Calculated properties

We ran r²SCAN on AlIn$_{3}$Ni$_{9}$Mn$_{3}$ (Pm$\bar{3}$m, no. 221) and found that its formation energy is -0.22 eV per atom. When RbNb6Se8 (P-3) is calculated with r²SCAN+rVV10, the formation energy is -1.11 eV per atom. When ZnNdSbO (P4/nmm, no. 129) is calculated with HSE06+D3, the formation energy is -1.82 eV per atom. We ran r²SCAN+rVV10 on ordered Hg$_{0.25}$Cd$_{0.75}$Te (P$\bar{4}$3m, no. 215) and found that its formation energy is -0.43 eV per atom. We ran r²SCAN on ordered PdIn$_{0.5}$Al$_{0.5}$ (Fm$\bar{3}$m, no. 225) and found that its formation energy is -0.67 eV per atom. We ran r²SCAN on ZnSc$_{2}$N (P4/nmm, no. 129) and found that its formation energy is -1.14 eV per atom. We ran r²SCANh on Zn8(SO)(O2)7 (R3) and found that its formation energy is -0.85 eV per atom. We ran r²SCAN on Ti$_{2}$ZrN (Cmmm, no. 65) and found that its formation energy is -1.10 eV per atom. We ran HSE06+D3 on Cd(NO$_{3}$)(OH)·H$_{2}$O (Pbca, no. 61) and found that its formation energy is -0.87 eV per atom. We ran r²SCAN+rVV10 on GaAl3Sb4 (P-43m) and found that its formation energy is -0.22 eV per atom. When Sn$_{2}$In$_{9}$Tl (P6/mmm, no. 191) is calculated with r²SCAN+rVV10, the formation energy is 0.03 eV per atom. When Rh2VSn (I4/mmm) is calculated with r²SCAN, the formation energy is -0.49 eV per atom.